Calculated properties

1. A15 V3Ir, +4.5% shear deformation between [110] and [001]: rMGGAC (remark: doubtful: the run may have ended in a false, metastable or unconverged electronic or spin state) density of states N(E) averaged over approximately EF ± 0.2 eV 0.642 states/eV per atom
2. Ta-Co-Ni compound TaCoNi [Cmcm]: optB88-vdW density of states N(E) averaged over approximately EF ± 0.2 eV 0.749 states/eV per atom
3. V-Ru-Co compound V5Ru4Co [P4/mmm], -2.25% biaxial strain parallel to (001): r2SCAN density of states N(E) averaged over approximately EF ± 0.2 eV 1.002 states/eV per atom, spin polarization near EF 63.43 %, largest atomic spin magnetic moment 1.544 μ_B, average of the two in-plane principal stresses (tension taken as positive) -6.762 GPa
4. cubic BaFeO3 [Pm-3m]: LDA density of states N(E) averaged over approximately EF ± 0.2 eV 0.252 states/eV per atom, spin polarization near EF -24.98 %, largest atomic spin magnetic moment 2.747 μ_B
5. TlAlPAs [I4_1md], at the lattice parameters of InAlPAs: PBEsol density of states N(E) averaged over approximately EF ± 0.2 eV 0.348 states/eV per atom
6. Mn-Fe-Co compound Mn2Fe3Co2 [I4mm]: PBEsol (remark: doubtful) density of states N(E) averaged over approximately EF ± 0.2 eV 1.199 states/eV per atom, spin polarization near EF -25.17 %, largest atomic spin magnetic moment 2.254 μ_B
7. PuRu [Pm-3m], +2.4% uniaxial strain along [110]: r2SCAN (remark: doubtful) density of states N(E) averaged over approximately EF ± 0.2 eV 1.581 states/eV per atom, average electron speed at the Fermi level 2.204 10⁵ m/s, spin polarization near EF 67.89 %, largest atomic spin magnetic moment 4.637 μ_B, energy relative to the unstrained structure 2.152 meV/atom, axial stress under uniaxial loading (tensile positive) 1.621 GPa
8. Y2Zr6SO [Fm-3m]: HSE06 density of states N(E) averaged over approximately EF ± 0.2 eV 0.316 states/eV per atom
9. V-Pd-Au compound V2PdAu [P4/mmm], at the lattice parameters of V2PdCu: MS1 density of states N(E) averaged over approximately EF ± 0.2 eV 0.893 states/eV per atom, average electron speed at the Fermi level 3.386 10⁵ m/s
10. TaTi2SiC4 [P3m1], -4.5% biaxial strain in the (10-10) plane, other dimensions held: r2SCAN+rVV10 density of states N(E) averaged over approximately EF ± 0.2 eV 0.243 states/eV per atom, energy relative to the unstrained structure 77.29 meV/atom, average of the two in-plane principal stresses (tension taken as positive) -23.71 GPa
11. Zr4O2SbS [P-6m2], +0.75% shear deformation between [0001] and [1-100]: HSE06 density of states N(E) averaged over approximately EF ± 0.2 eV 0.369 states/eV per atom, energy relative to the unstrained structure 0.220 meV/atom, shear stress σs 0.591 GPa
12. lanthanum magnesium nitride La2MgN3 [Immm]: HSE06 density of states N(E) averaged over approximately EF ± 0.2 eV 0.692 states/eV per atom
13. potassium praseodymium sulfide KPrS2 [R-3m], -1.6% biaxial strain parallel to (0001): r2SCAN (remark: doubtful: the cells may be in different spin or electronic states, so their differences needn't come from the stated change) density of states N(E) averaged over approximately EF ± 0.2 eV 3.213 states/eV per atom, average electron speed at the Fermi level 0.223 10⁵ m/s
14. CuClI [P-1]: rev-vdW-DF2 density of states N(E) averaged over approximately EF ± 0.2 eV 0.577 states/eV per atom
15. Rh-Ni compound Rh8Ni [I4/mmm]: WC density of states N(E) averaged over approximately EF ± 0.2 eV 1.528 states/eV per atom
16. Bi2O2Te [I4/mmm], +2.4% biaxial strain parallel to (100): rVV10 density of states N(E) averaged over approximately EF ± 0.2 eV 0.071 states/eV per atom
17. AuSO4 [I-4]: r2SCAN (remark: doubtful: a missing or small moment may come from starting with too little spin, or none) density of states N(E) averaged over approximately EF ± 0.2 eV 0.680 states/eV per atom
18. Co-Ni-Fe compound CoNiFe6 [Cmmm]: r2SCAN+rVV10 density of states N(E) averaged over approximately EF ± 0.2 eV 0.599 states/eV per atom, spin polarization near EF -55.89 %, largest atomic spin magnetic moment 2.855 μ_B
19. Ti-Ni-Ga compound Ti4Ni5Ga [P4/mmm]: HSE12 density of states N(E) averaged over approximately EF ± 0.2 eV 0.401 states/eV per atom
20. Al5N3PBi [R3m]: PBEsol density of states N(E) averaged over approximately EF ± 0.2 eV 0.168 states/eV per atom
21. Mn-Cu compound Mn3Cu [Pmmn], uniaxial strain ε = -2.25% along [001]: PBEsol (remark: doubtful) density of states N(E) averaged over approximately EF ± 0.2 eV 1.063 states/eV per atom, spin polarization near EF 13.05 %, largest atomic spin magnetic moment 0.988 μ_B, energy relative to the unstrained structure 9.334 meV/atom, axial stress under uniaxial loading (tensile positive) -8.834 GPa
22. Al [Fm-3m], +1.12% shear deformation between [001] and [110]: PBEsol density of states N(E) averaged over approximately EF ± 0.2 eV 0.384 states/eV per atom, average electron speed at the Fermi level 14.87 10⁵ m/s, energy relative to the unstrained structure 0.405 meV/atom, shear stress σs 0.536 GPa
23. ThSi2-type YSi2 [I4_1/amd], (110)-plane biaxial strain: +1%, cell clamped out of plane: PBEsol density of states N(E) averaged over approximately EF ± 0.2 eV 0.406 states/eV per atom, energy relative to the unstrained structure 2.509 meV/atom, average of the two in-plane principal stresses (tension taken as positive) 2.114 GPa
24. Ag-In-Bi compound AgInBi [R3m]: optB88-vdW density of states N(E) averaged over approximately EF ± 0.2 eV 0.402 states/eV per atom